* low-density amorphous structure of InGaZnO4 at 4.75 grams per cubic centimetre, Ga atom (bonded to 4 O at 1.80 to 1.89 Å), defect-free, quenched sample 3: LAK on r²SCAN geometries (remark: such values missed their lab check; a learned potential made the glass) C_Q (e²qQ/h) of ⁷¹Ga 24.2 MHz